Computed values

crystal; method; remark; result
RuF₅(a) + Al(a) → RuF₄(a) + AlF(a) on RuAl(100) (Al-terminated); rev-vdW-DF2; "the saddle is only one stage's, and another may be higher; DFT didn't follow the whole path"; "Ru-F distance in the transition state (breaking bond) 1.92 Å; F-Al distance in the transition state (forming bond) 4.93 Å; magnitude of the transition state's imaginary frequency (rigid slab) 35 cm-1; net Bader charge on the adsorbate in the transition state -2.90 e; zero-point correction to the forward barrier -0.01 eV"
scission of surface-bound Ru(PF₂)(PF₃)₂ into surface-bound Ru(PF₂)(PF₃) and PF₃ on Ru(0001); rev-vdW-DF2; an earlier saddle may be higher; "Ru-F distance in the transition state (breaking bond) 2.85 Å; magnitude of the transition state's imaginary frequency (rigid slab) 84 cm-1; net Bader charge on the adsorbate in the transition state -0.27 e; zero-point correction to the forward barrier -0.02 eV"